crystal  space group  system  theory  remark  weakest principal silicon-29 hyperfine coupling [MHz]  ²⁹Si hyperfine parameter A_2 (principal values ordered by magnitude) [MHz]  ²⁹Si A-tensor eigenvalue of greatest magnitude [MHz]
hafnium(IV) silicate  I41/amd  P on the Si site paired with a Si antisite on the Hf site (P_Si–Si_Hf), charge 0, spin 1/2, about C1 symmetry, nucleus: Si with 3 O at 1.75 to 1.78 Å, part of the defect and with the most spin  HSE06  the isotropic part lacks core polarization  -2599  -2602  -2741